1. Y2K2TeS6 (C2/m): r2SCAN+rVV10 electrons per atom (filled shells, K 3p) 6.0, band centre from the valence band top (filled shells, K 3p) -13.09 eV, electrons per atom (filled shells, Y 4d) 1.7, electrons per atom (filled shells, Te 5s) 2.0, band centre from the valence band top (filled shells, Te 5s) -10.72 eV, electrons per atom (filled shells, Te 5p) 2.9
2. Sr2YBiO6 (P21/c): r2SCAN electrons per atom (filled shells, O 2p) 5.1, band centre from the valence band top (filled shells, O 2p) -1.22 eV